Simulation summary

## ThSe in Pm-3m, (110) surface, 20.4 Å film
TASK results
E_vac − EF: 0.83 eV

## Ni-Rh-Al compound NiRhAl4 in P4/mmm
DFT (r2SCAN) results
crystallographic density Dx: 4.748 g/cc
⟨dNN⟩: 2.464 Å
mean nearest-neighbour (NN) distance of rhodium for a coordination number of 8: 2.512 Å
mean nearest-neighbour (NN) distance of nickel for a coordination number of 8: 2.455 Å